Simulation summary

| Crystal | Symmetry | Method | Remark | Heat of formation [eV/atom] |
|---|---|---|---|---|
| Ru5NiTi | P4/mmm | BEEF-vdW | - | 0.21 |
| TaIrCu2 | I4/mmm | DFT-PBEsol | - | -0.17 |
| ordered Cd0.2Zn0.8Te | R3m | r2SCAN+SOC | - | -0.54 |
| ZnAg3 | Pm-3m | rVV10 | - | -0.02 |
| TiPdAl5 | P4/mmm | MS2 | doubtful: it includes the strain energy of another functional's geometry | -0.45 |
| Mg3CaSe4 | Cm | DFT-PBEsol | - | -1.33 |
| Al7P2As3Bi2 | R3m | optB88-vdW | doubtful: it includes the strain energy of another functional's geometry | -0.39 |
| ordered Mg0.25Hg0.5Zn0.25Te | R3m | DFT-HSE06 | - | -0.54 |
| AgVZr | P4/nmm | DFT-PBEsol | - | -0.02 |
| AuTi3 | Cmcm | r2SCAN+SOC | - | -0.32 |
| YHfNb2Ge2 | P4mm | SCAN | - | -0.66 |
| YBaF5 | P4/mmm | DFT-PBEsol | - | -4.05 |